First-principles data

Q: What does DFT-r2SCAN give for LaBN2 (P-1) (at 300 K)?
A: The lattice thermal conductivity κL of an individual 100 nm crystallite along the a axis is 2.5 W/m·K, the intragrain lattice thermal conductivity along b for a grain size of 100 nm is 2.3 W/m·K and the phonon thermal conductivity in the c direction inside one 100 nm grain is 3.0 W/m·K.

Q: What does DFT-r2SCAN give for Pt4BaAs6 (C2/c) (at 300 K)?
A: The lattice thermal conductivity κL of an individual 100 nm crystallite along the a axis is 4.9 W/m·K, the intragrain lattice thermal conductivity along b for a grain size of 100 nm is 4.9 W/m·K and the phonon thermal conductivity in the c direction inside one 100 nm grain is 3.9 W/m·K.

Q: What does DFT-r2SCAN give for YScIrO6 (P-31c) (at 300 K)?
A: The lattice thermal conductivity κL of an individual 100 nm crystallite along the a axis is 4.7 W/m·K, the intragrain lattice thermal conductivity along b for a grain size of 100 nm is 4.7 W/m·K and the phonon thermal conductivity in the c direction inside one 100 nm grain is 3.9 W/m·K.

Q: What does DFT-r2SCAN give for SrBaSiO4 (P212121) (at 600 K)?
A: The lattice thermal conductivity κL of an individual 100 nm crystallite along the a axis is 0.96 W/m·K, the intragrain lattice thermal conductivity along b for a grain size of 100 nm is 1.1 W/m·K and the phonon thermal conductivity in the c direction inside one 100 nm grain is 0.90 W/m·K.